{"formula": "P-3m1 Sm2O2S(01-11) covered by Pmmn Ag3Sn(001)", "xc": "r²SCAN+rVV10", "remark": "this method failed a lab check: work of separation", "W_sep [J/m²]": 0.70}